Computed values

With r2SCAN+rVV10, we obtain for a surface N atom (bonded to 2 H and 2 Si; donating an H bond to Br; 1.0 Å below the adsorbate-free surface's top heavy atom) beside reacted HBr (split into Br (with no bond to the surface) and H (on N)) on Si₃N₄ (amorphous, 4.3 NH₂ + 4.3 NH per nm²) (coverage 0.86 × 10¹⁴ cm⁻²) (remark: one small patch, and a learned potential made the glass; the surface is metastable, as it has a lower form; other products may be lower) a shortest N–H bond of 1.02 angstrom, a largest bonded N–H distance of 1.05 angstrom, a bonded N–Si distance of 1.86 angstrom and a H···Br hydrogen-bond length (as donor) of 2.27 angstrom.